{"formula": "combined attack of HF and H3O⁺ on a GeH2(SiH3)-OH cluster representing SiGe with Ge–O bond rupture in aqueous medium", "case": "associative reaction path, 1 M etchant as a preformed complex, 3 added explicit waters", "xc": "PBE0-D3(BJ)/SMD//B3LYP-D4", "remark": "this method missed its lab check", "relative Gibbs energy of the pre-reactive complex (25 °C, separated reactants as zero) [kJ mol⁻¹]": 12.9, "ΔG(separated reactants → intermediate adduct) at 25 °C [kJ mol⁻¹]": 9.9, "relative Gibbs energy of the post-reaction complex (25 °C, separated reactants as zero) [kJ mol⁻¹]": 3.0}
{"formula": "aqueous cleavage of the Si-O bond of SiF2-O in the ring SiF2O(SiH2O)3 (a cluster model of SiO2) by acid hydrolysis with H3O⁺", "case": "with 3 extra explicit water molecules and 1 M etchant, via an associative route", "xc": "LC-ωPBE-D3(BJ)/SMD//B3LYP-D4", "remark": "this method missed its lab check; probably too high, as the hydronium must stay beside the bond", "relative Gibbs energy of the pre-reactive complex (25 °C, separated reactants as zero) [kJ mol⁻¹]": 39.5, "ΔG of TS1 for Si-O bond formation at 25 °C with respect to the separate reactants [kJ mol⁻¹]": 79.5, "ΔG of the first intermediate (adduct) vs. separated reactants at 25 °C [kJ mol⁻¹]": 68.6, "relative Gibbs energy of TS2 (hydrogen transfer, 25 °C, separated reactants as zero) [kJ mol⁻¹]": 79.0, "second-intermediate free energy referenced to the free reactants (adduct, 25 °C) [kJ mol⁻¹]": 71.9, "ΔG(separated reactants → H-transfer TS3) at 25 °C [kJ mol⁻¹]": 75.5}
{"formula": "aqueous reaction SiH(OH)2-NHSiH3 + HF + H3O⁺ (Si–N cleavage, silicon nitride cluster model)", "case": "associative reaction path, 1 M etchant as a preformed complex, 3 added explicit waters", "xc": "DLPNO-CCSD(T)/CBS//B3LYP-D4 plus ωB97M-V/SMD solvation", "remark": "this method missed its lab check", "relative Gibbs energy of the pre-reactive complex (25 °C, separated reactants as zero) [kJ mol⁻¹]": 22.7, "ΔG‡(TS1) vs. separated reactants (Si–F formation + H transfer, 25 °C) [kJ mol⁻¹]": 27.8, "ΔG(separated reactants → intermediate adduct) at 25 °C [kJ mol⁻¹]": -28.2, "ΔG_TS2 relative to the free reactants (Si-N breaking, T = 25 °C) [kJ mol⁻¹]": -21.7, "relative Gibbs energy of the post-reaction complex (25 °C, separated reactants as zero) [kJ mol⁻¹]": -72.3}
{"formula": "aqueous cleavage of the Si-O bond of Si(CH3)(OH)2-OSiH3 (a cluster model of a low-k organosilicate) by water (helped by H2PO4⁻)", "case": "with 3 extra explicit water molecules and 1 M etchant, via an associative route", "xc": "LC-ωPBE-D3(BJ)/SMD//B3LYP-D4", "remark": "this method missed its lab check", "relative Gibbs energy of the pre-reactive complex (25 °C, separated reactants as zero) [kJ mol⁻¹]": 13.6, "ΔG(separated reactants → intermediate adduct) at 25 °C [kJ mol⁻¹]": 78.5, "relative Gibbs energy of the post-reaction complex (25 °C, separated reactants as zero) [kJ mol⁻¹]": 22.5}
{"formula": "Si-O bond-breaking step in wet etching of a silylated oxide or low-k film by aqueous H2PO4⁻ (cluster model Si(CH3)3-OSi(OH)3)", "case": "direct mechanism with no adduct intermediate, 3 additional explicit waters, etchant concentration 1 mol/L", "xc": "ωB97M-V/C-PCM//B3LYP-D4", "remark": "this method missed its lab check", "relative Gibbs energy of the pre-reactive complex (25 °C, separated reactants as zero) [kJ mol⁻¹]": 2.9, "Gibbs energy of the transition state relative to the separated reactants (Si-O forms and Si-O breaks, 25 °C) [kJ/mol]": 118.2, "relative Gibbs energy of the post-reaction complex (25 °C, separated reactants as zero) [kJ mol⁻¹]": 13.5}
{"formula": "combined attack of HF and H3O⁺ on a Si(OH)F2-OSiH3 cluster representing SiO2 with Si–O bond rupture in aqueous medium", "case": "associative reaction path, 1 M etchant as a preformed complex, 3 added explicit waters", "xc": "DLPNO-CCSD(T)/CBS//B3LYP-D4 plus ωB97M-V/SMD solvation", "remark": "this method missed its lab check", "relative Gibbs energy of the pre-reactive complex (25 °C, separated reactants as zero) [kJ mol⁻¹]": 29.5, "ΔG‡(TS1) vs. separated reactants (Si–F formation + H transfer, 25 °C) [kJ mol⁻¹]": 53.6, "ΔG of the first intermediate (adduct) vs. separated reactants at 25 °C [kJ mol⁻¹]": 30.2, "relative Gibbs energy of TS2 (hydrogen transfer, 25 °C, separated reactants as zero) [kJ mol⁻¹]": 40.4, "second-intermediate free energy referenced to the free reactants (adduct, 25 °C) [kJ mol⁻¹]": 27.9, "Gibbs free energy of TS3 (Si-O bond cleavage) relative to the separated reactants at 25 °C [kJ mol⁻¹]": 30.4}
{"formula": "aqueous oxidation of the Si-Si bond of Si(OH)-Si across the dimer of a nine-atom cage cut from Si(100) and capped with H (a cluster model of silicon) by H2O2", "case": "with 3 extra water molecules treated explicitly, 1 mol L⁻¹ etchant, oxidation via a multistep mechanism", "xc": "ωB97M-V/C-PCM//B3LYP-D4", "remark": "this method missed its lab check", "relative Gibbs energy of the pre-reactive complex (25 °C, separated reactants as zero) [kJ mol⁻¹]": 25.7, "ΔG(separated reactants → intermediate adduct) at 25 °C [kJ mol⁻¹]": 79.9, "relative free energy ΔG of transition state 2 (2 H transfers accompanying Si–O formation and rupture of Si–Si and O–O) at 25 °C with the separated reactants taken as zero [kJ mol⁻¹]": 96.3, "relative Gibbs energy of the post-reaction complex (25 °C, separated reactants as zero) [kJ mol⁻¹]": -492.5}
{"formula": "oxidation of the Ge–Si bond in the SiGe cluster model Ge(SiH3)(OH)2-SiH3 by HO2⁻ in water", "case": "1 further explicit water, etchant at 1 mol/L, multistep oxidation", "xc": "DLPNO-CCSD(T)/CBS//B3LYP-D4 plus ωB97M-V/SMD solvation", "remark": "this method missed its lab check; with so few waters the separated reactants lie too high, so the etchant seems too reactive", "relative Gibbs energy of the pre-reactive complex (25 °C, separated reactants as zero) [kJ mol⁻¹]": 6.7, "ΔG of TS1 for Si-O bond formation at 25 °C with respect to the separate reactants [kJ mol⁻¹]": 15.6, "Gibbs free energy of the first intermediate (bond intact) relative to the separated reactants at 25 °C [kJ mol⁻¹]": -20.8, "G_rel of Int2 (bond cleaved without replacement, T = 25 °C, isolated reactants as zero) [kJ mol⁻¹]": -31.2, "Gibbs energy of the third transition state relative to the separated reactants (Ge-O forms and O-O breaks, 25 °C) [kJ/mol]": 1.3, "relative Gibbs energy of the post-reaction complex (25 °C, separated reactants as zero) [kJ mol⁻¹]": -470.7}
{"formula": "attack of H3PO4(aq) that breaks the Si–N bond of Si(NHSiH3)2(NH2)-NH2 (a cluster representing silicon nitride)", "case": "with 3 extra explicit water molecules and 1 M etchant, via an associative route", "xc": "PBE0-D3(BJ)/SMD//B3LYP-D4", "remark": "this method missed its lab check", "relative Gibbs energy of the pre-reactive complex (25 °C, separated reactants as zero) [kJ mol⁻¹]": -15.1, "ΔG‡(TS1) vs. separated reactants (Si–O formation + H transfer, 25 °C) [kJ mol⁻¹]": 12.6, "ΔG(separated reactants → intermediate adduct) at 25 °C [kJ mol⁻¹]": -54.3, "ΔG_TS2 relative to the free reactants (Si-N breaking, T = 25 °C) [kJ mol⁻¹]": -35.5, "relative Gibbs energy of the post-reaction complex (25 °C, separated reactants as zero) [kJ mol⁻¹]": -111.5}
{"formula": "Si–N bond cleavage by HF at Si(OH)2-NH in the Si(OH)2NH(SiH2NH)2 ring (silicon nitride cluster model) in aqueous solution", "case": "with 3 extra explicit water molecules and 1 M etchant, via an associative route", "xc": "PBE0-D3(BJ)/SMD//B3LYP-D4", "remark": "this method missed its lab check", "relative Gibbs energy of the pre-reactive complex (25 °C, separated reactants as zero) [kJ mol⁻¹]": 22.1, "ΔG of TS1 for Si-F bond formation at 25 °C with respect to the separate reactants [kJ mol⁻¹]": 44.6, "ΔG(separated reactants → intermediate adduct) at 25 °C [kJ mol⁻¹]": -4.1, "ΔG_TS2 relative to the free reactants (Si-N breaking, T = 25 °C) [kJ mol⁻¹]": 0.7, "relative Gibbs energy of the post-reaction complex (25 °C, separated reactants as zero) [kJ mol⁻¹]": -43.0}
{"formula": "Si-O bond-breaking step in the hydrolysis of Ga silicate by liquid water (cluster model Si(OH)3-OGa(OH)2(H2O))", "case": "associative route in pure H₂O, 3 explicit waters in addition to the reactants", "xc": "r2SCAN-D4/SMD//B3LYP-D4", "remark": "this method missed its lab check; includes the metal's uptake of water; the metal may hold too few waters; forms with a further bridge, which can be much lower, were left out", "relative Gibbs energy of the pre-reactive complex (25 °C, separated reactants as zero) [kJ mol⁻¹]": -25.8, "ΔG of TS1 for Si-O bond formation at 25 °C with respect to the separate reactants [kJ mol⁻¹]": 40.7, "ΔG of the first intermediate (adduct) vs. separated reactants at 25 °C [kJ mol⁻¹]": 38.8, "relative Gibbs energy of TS2 (hydrogen transfer, 25 °C, separated reactants as zero) [kJ mol⁻¹]": 48.5, "second-intermediate free energy referenced to the free reactants (adduct, 25 °C) [kJ mol⁻¹]": 30.4, "Gibbs free energy of TS3 (Si-O bond cleavage) relative to the separated reactants at 25 °C [kJ mol⁻¹]": 39.9}
{"formula": "aqueous cleavage of the In-O bond of In(OH)2(H2O)-OGa(OH)2(H2O) (a cluster model of an oxide of In, Ga, Zn or Sn, such as IGZO or ITO) by oxalic acid", "case": "explicit solvation by 3 further H2O, 1 mol dm⁻³ etchant, mechanism in which the metal first coordinates the new ligand", "xc": "PBE0-D3(BJ)/SMD//B3LYP-D4", "remark": "this method missed its lab check; includes the metal's uptake of water; the metal may hold too few waters; forms with a further bridge, which can be much lower, were left out", "relative Gibbs energy of the pre-reactive complex (25 °C, separated reactants as zero) [kJ mol⁻¹]": -24.6, "ΔG of TS1 for In-O bond formation at 25 °C with respect to the separate reactants [kJ mol⁻¹]": -0.3, "G_rel of the 1st intermediate (intact bond, new metal-bound group other than H2O, T = 25 °C, referenced to separated reactants) [kJ mol⁻¹]": -53.3, "Gibbs energy of the 2nd intermediate with respect to the infinitely separated reactants at 25 °C (bond retained, new group other than water coordinated to the metal) [kJ mol⁻¹]": -105.3, "Gibbs free energy of TS3 (In-O bond cleavage) relative to the separated reactants at 25 °C [kJ mol⁻¹]": -41.8, "relative Gibbs energy of the post-reaction complex (25 °C, separated reactants as zero) [kJ mol⁻¹]": -76.9}